MnIrCoAl in P4/nmm, +2.4% uniaxial strain along [001] / r2SCAN+SOC / electronic DOS in a window of about ±0.2 eV centered on the Fermi energy: 0.595 states/eV per atom / maximum atom-resolved spin moment: 3.367 μ_B / magnitude of the largest atomic orbital magnetic moment: 0.034 μ_B
Ni2Pt2CoMn in P2/m, #10 / PET-OMat-S (machine-learned potential) / lowest zone-center optical phonon frequency (negative if imaginary): 65.20 cm^-1